DFT results

At the RPBE on rescaled r²SCAN geometries level, O trapped at a vacancy of B in zirconium boride (space group P6/mmm, No. 191) (O coordination: 1 B, vacancy E_f included, O ref.: H2O with H2 evolved, B ref.: pure element) (remark: not checked against measurements) shows an energy of solution ΔE_sol (ZPE not included) of 4.18 eV and a zero-point-corrected dissolution energy (zero-point term from r²SCAN) of 3.98 eV.
According to DD-r²SCAN, a defect pair of an oxygen monovacancy and a magnesium-for-zinc substitution in zinc monoxide (μ_tot(q = +1) = 1 μB, μ_tot(q = 0) = 0 μB) (remark: one charge is never the lowest (negative U); the pair isn't bound at some charges; such values missed their lab check) has a lattice relaxation energy in charge state +1, starting from the relaxed structure of charge state 0 of 1.20 eV, a Huang–Rhys factor S for relaxation in charge state +1 from the geometry of charge state 0 of 68, an accepting-mode phonon energy ħΩ for charge state +1, along the +1/0 configuration coordinate of 15 meV, a lattice relaxation energy in charge state 0, starting from the relaxed structure of charge state +1 of 1.17 eV, a Huang–Rhys factor S for relaxation in charge state 0 from the geometry of charge state +1 of 48 and an accepting-mode phonon energy ħΩ for charge state 0, along the +1/0 configuration coordinate of 21 meV.